{"compound": "montroydite (mercuric oxide)", "space_group": "Pnma", "system": "Fe-on-Hg substitution, 1 out of 16", "measured": "undoped HgO (Pnma): band gap = 2.2 eV", "method": "hybrid DFT (HSE06)", "remark": "doubtful: the moment doesn't fit the electron count, so bands are partly filled on this k-mesh", "computed largest energy gap near the Fermi level [eV]": 1.621, "computed E_gap (HOMO-LUMO) [eV]": 0.000, "total magnetization of the cell [μ_B]": 4.25, "max. atomic spin moment m_s [μ_B]": 3.917}
{"compound": "CaBi2F8", "system": "thin film exposing the (100) face, ~8 Å thick, indexed on the ordered crystal's axes", "method": "DFT (r2SCAN)", "ionization energy [eV]": 8.59}
{"compound": "lanthanum dibromide (LaBr2)", "system": "Se-on-Br substitution in a sheet, 1 out of 24", "method": "SevenNet-0 (machine-learned potential)", "energy of substitution [eV]": -0.42}
{"compound": "PtPd2Cu(010)", "space_group": "Cmcm", "system": "t_film = 7.7 Å", "method": "DFT (r2SCAN)", "work function [eV]": 5.15}
{"compound": "Zr3SnO8", "space_group": "Immm", "method": "MACE-MPA-0 (machine-learned potential)", "cell volume per atom [Å³ per atom]": 13.2}
{"compound": "CdHgSeTe(11-20)", "space_group": "R3m", "system": "t_film = 8.9 Å", "method": "DFT (r2SCAN)", "ionization energy [eV]": 5.54}
{"compound": "RhPtAl2", "space_group": "Cmmm", "system": "neutral vacant Pt site, relative to the pure elements, supercell of 32 atoms", "method": "PET-MAD-S 1.6 (machine-learned potential)", "ΔE_f [eV]": 1.46}
{"compound": "Ag2HgGeTeS3", "space_group": "P1", "method": "DFT (r2SCAN)", "E_form [eV atom⁻¹]": -0.24}
{"compound": "SnGe11", "space_group": "P31m", "system": "neutral vacant Ge site (site 3 of 5), 36-atom simulation cell", "method": "GFN1-xTB (tight binding)", "computed E_gap (HOMO-LUMO) [eV]": 0.000}
{"compound": "Sr3Hf2O7", "space_group": "Ccce", "system": "S-on-O substitution (site 2 of 3), 1 out of 14", "method": "DFT (r2SCAN)", "remark": "doubtful", "energy of substitution [eV]": 2.24}
{"compound": "HfFePtAl", "space_group": "F-43m", "system": "neutral vacant Hf site, relative to the pure elements, supercell of 32 atoms", "method": "rVV10", "ΔE_f [eV]": 2.84}
{"compound": "LaZnAl", "space_group": "Pnma", "system": "neutral O at an interstitial site, 24-atom simulation cell", "method": "hybrid DFT (HSE06)", "mean density of states in a window of roughly ±0.4 eV centred on E_F [states/eV per atom]": 0.356}